Computed values

Compound  System  Functional  Remark  ¹⁷O quadrupole coupling constant (C_Q) [MHz]
InGaZnO₄ in the amorphous phase  O atom (bonded to 2 In, 1 Ga and 1 Zn; 2.45 Å from the defect) at an O vacancy holding one H (charge -1; as H on metal; the missing O was bonded to 2 In, 1 Ga and 1 Zn; nearest metals In at 2.1 Å, Ga at 2.1 Å, Zn at 2.2 Å, In at 2.3 Å and Zn at 3.3 Å)  HSE06 on r2SCAN geometries  such values missed their lab check; a learned potential made the glass; it may ionize in a larger cell; metals trap two of the electrons, and in HSE06 such forms are almost never as stable as charge +1  2.43